Simulation summary

1. ZnO(10-10) (wurtzite), fluorinated, 11.9 F per square nanometre, surface Zn atom (bonded to 2 O and F, and to I of the adsorbate; 1.1 Å below the adsorbate-free surface's top heavy atom) beside reacted SiH2I2 (split into FH2ISi (with F from the slab, with no bond to the surface) and I (on Zn)), coverage 0.75 × 10¹⁴ cm⁻²: HSE06 ΔSCF on r2SCAN+rVV10 geometries (remark: its lab check passed, but had no case like this; the surface is metastable, as it has a lower form; other products may be lower) Zn 2p3/2 binding energy shift relative to the substrate peak 0.20 eV